crystal, case, theory, remark, result
α-cristobalite SiO2(101) with 4.9 single silanols per nm², "Si atom (in Cl2H2NSi; bonded to N and 2 Cl, and to O of the surface) of the adsorbed product of the step O-SiCl3* + NH3 → O-SiCl2(NH2)* + HCl (earlier: SiCl4 binds at O-H and loses Cl as HCl), coverage 0.61 per nm²", PBEsol ΔSCF on r2SCAN+rVV10 geometries, "its lab check passed, but had no case like this; the product may have lower forms", "Si 2p3/2 core-level binding energy (CLBE, from the surface's pre-adsorption vacuum level, aligned to one measured peak) 108.76 eV; Si 2p3/2 binding energy shift relative to the substrate peak 0.36 eV"
"fully OH-functionalized Si(111), one OH per top-layer atom", surface Si atom (bonded to 4 Si; 2.4 Å below the surface's top heavy atom; one of 9 alike), HSE06 ΔSCF on r2SCAN+rVV10 geometries, an idealized termination, vacuum-referenced Si 2p3/2 core-level binding energy calibrated against one experimental peak 103.51 eV; Si 2p3/2 binding energy shift relative to the substrate peak -0.28 eV
Si-terminated bare CoSi2(111) surface (outermost trilayer Si-Co-Si), "surface Si atom (bonded to 3 Co and Si, and to O of the adsorbate; 1.3 Å below the adsorbate-free surface's top heavy atom) beside adsorbed atomic O, surface coverage 0.91 nm⁻²", PBEsol ΔSCF on r2SCAN+rVV10 geometries, "its lab check passed, but had no case like this; a bond of the surface opens", Si 2p3/2 core-electron binding energy (CEBE) from E_F on a scale anchored to one measured line 100.06 eV; Si 2p3/2 binding energy shift relative to the substrate peak 0.48 eV
bare Pnma-NiSi(010) (shortest cell edge along b), "surface Si atom (bonded to 4 Ni and Si, and to Mo of the adsorbate; level with the adsorbate-free surface's top heavy atom) beside intact adsorbed MoCl5, surface coverage 0.89 nm⁻²", r2SCAN ΔSCF on r2SCAN+rVV10 geometries, "its lab check passed, but had no case like this; the thin slab distorts; the surface is metastable, as it has a lower form; partly dissociated, with a bond stretched by over 18%; at best metastable, as a reacted form is lower", "Si 2p3/2 core-electron binding energy (CEBE) from E_F on a scale anchored to one measured line 99.02 eV; Si 2p3/2 binding energy shift relative to the substrate peak -0.54 eV; Si 2p3/2 core-level shift excluding final-state screening, relative to the same line of the substrate -0.49 eV; final-state term of ΔE_B(Si 2p3/2) relative to the substrate peak -0.05 eV"
amorphous Si3N4 with areal densities of 4.3 × 10¹⁴ NH2/cm² and 4.3 × 10¹⁴ NH/cm², "surface Si atom (bonded to 4 N, and to O of the adsorbate; 1.7 Å below the adsorbate-free surface's top heavy atom) beside intact adsorbed Hf(OMe)4, surface coverage 0.86 nm⁻²", HSE06 ΔSCF on r2SCAN+rVV10 geometries, "its lab check passed, but had no case like this; one small patch, and a learned potential made the glass; the surface is metastable, as it has a lower form", "Si 2p3/2 core-level binding energy (CLBE, from the surface's pre-adsorption vacuum level, aligned to one measured peak) 105.69 eV; Si 2p3/2 binding energy shift relative to the substrate peak 0.42 eV"